Compound & Space group & Case & Theory & Result \\
\hline
Ca2Zn7Al & P-4m2, No. 115 & neutral calcium vacancy (V_Ca), 30-atom cell & LDA & density of states within about 0.4 eV of the Fermi level 0.491 states/eV per atom \\
Pt3In4 & R-3m, No. 166 & magnesium dopant on an indium site (Mg_In) (7-fold site), 1 in 16 & r2SCAN & substitution energy -0.35 eV \\
BaCa2LaAg4 & R-3m, No. 166 & neutral lanthanum antisite on the silver site (La_Ag) (next to 6 Ag, 3 Ba, 4 Ca and 1 La), 32-atom cell & r2SCAN & mean outward shift of the defect site's first shell of neighbours 0.006 Å; largest shift of a host atom 0.245 Å \\
WMoGe2Si2 & P4/mmm, No. 123 & (110) surface, 6.9 Å film & PET-OMAD-S (machine-learned potential) & surface energy 1.95 J/m² \\